compound & space group & functional & result \\
\hline
BiFe2Si2O9 & P1 & HSE06 & maximum absolute local magnetic moment on Fe (atomic-sphere integration) 4.02 μ_B \\
Na$_3$Cr$_3$GeO$_8$ & R$\bar{3}$m & HSE06 & maximum absolute local magnetic moment on Cr (atomic-sphere integration) 2.47 μ_B \\
ordered Rb0.5K1.5OsO3 & P-3 & HSE06 & maximum absolute local magnetic moment on Os (atomic-sphere integration) 0.73 μ_B; maximum absolute local magnetic moment on O (atomic-sphere integration) 0.18 μ_B \\
RbUOS$_2$ & P2$_1$/m & HSE06 & maximum absolute local magnetic moment on U (atomic-sphere integration) 0.80 μ_B \\
Cs2MnI5 & P4/mmm & HSE06 & maximum absolute local magnetic moment on Mn (atomic-sphere integration) 4.38 μ_B \\
V3O4F2 & Pmn21 & HSE06 & maximum absolute local magnetic moment on V (atomic-sphere integration) 1.50 μ_B \\
C$_{16}$H$_{18}$CuO$_{10}$ & P$\bar{1}$ & HSE06 & maximum absolute local magnetic moment on Cu (atomic-sphere integration) 0.76 μ_B \\
Co(PF6)2 & P-1 & HSE06 & maximum absolute local magnetic moment on Co (atomic-sphere integration) 2.68 μ_B \\
TiVO$_4$ & P1 & HSE06 & maximum absolute local magnetic moment on V (atomic-sphere integration) 0.77 μ_B \\
C2H9FeNO7P2 & P-1 & HSE06 & maximum absolute local magnetic moment on Fe (atomic-sphere integration) 3.45 μ_B \\
Ag$_4$NiF$_6$ & P4/mnc & HSE06 & maximum absolute local magnetic moment on Ni (atomic-sphere integration) 1.74 μ_B \\
Ni$_2$MnV$_3$(PO$_4$)$_6$ & P1 & HSE06 & maximum absolute local magnetic moment on Mn (atomic-sphere integration) 3.29 μ_B; maximum absolute local magnetic moment on Ni (atomic-sphere integration) 1.77 μ_B; maximum absolute local magnetic moment on V (atomic-sphere integration) 1.50 μ_B \\
Ac$_3$PdO$_6$ & P$\bar{1}$ & HSE06 & maximum absolute local magnetic moment on Pd (atomic-sphere integration) 0.46 μ_B; maximum absolute local magnetic moment on O (atomic-sphere integration) 0.19 μ_B \\
Ca$_2$CoPtO$_6$ & P$\bar{1}$ & HSE06 & maximum absolute local magnetic moment on Co (atomic-sphere integration) 3.01 μ_B; maximum absolute local magnetic moment on Pt (atomic-sphere integration) 0.35 μ_B; maximum absolute local magnetic moment on O (atomic-sphere integration) 0.23 μ_B \\
La$_2$MnN$_4$ & Pnma & HSE06 & maximum absolute local magnetic moment on Mn (atomic-sphere integration) 0.87 μ_B \\
Ba$_3$Fe$_2$RuO$_9$ & P6$_3$mc & HSE06 & maximum absolute local magnetic moment on Fe (atomic-sphere integration) 3.90 μ_B; maximum absolute local magnetic moment on Ru (atomic-sphere integration) 1.24 μ_B; maximum absolute local magnetic moment on O (atomic-sphere integration) 0.17 μ_B \\
TlCdMoF$_7$ & Cmcm & HSE06 & maximum absolute local magnetic moment on Mo (atomic-sphere integration) 1.14 μ_B \\
LaCr$_2$CmO$_6$ & Pmc2$_1$ & HSE06 & magnitude of the largest Cm magnetic moment within an atomic sphere 6.44 μ_B; maximum absolute local magnetic moment on Cr (atomic-sphere integration) 2.40 μ_B \\
CaTa$_2$F$_{11}$ & Ibam & HSE06 & maximum absolute local magnetic moment on Ta (atomic-sphere integration) 0.20 μ_B \\
Ni$_2$ScSnO$_6$ & R3 & HSE06 & maximum absolute local magnetic moment on Ni (atomic-sphere integration) 1.51 μ_B \\
Sr$_2$GaUO$_6$ & P2$_1$/c & HSE06 & maximum absolute local magnetic moment on U (atomic-sphere integration) 0.87 μ_B \\
BiCrI$_6$ & C2 & HSE06 & maximum absolute local magnetic moment on Cr (atomic-sphere integration) 3.19 μ_B \\
Mg$_3$Ti$_4$(PO$_4$)$_6$ & P$\bar{1}$ & HSE06 & maximum absolute local magnetic moment on Ti (atomic-sphere integration) 0.69 μ_B \\
YMnW$_2$O$_8$ & P1 & HSE06 & maximum absolute local magnetic moment on Mn (atomic-sphere integration) 4.09 μ_B; maximum absolute local magnetic moment on W (atomic-sphere integration) 0.33 μ_B \\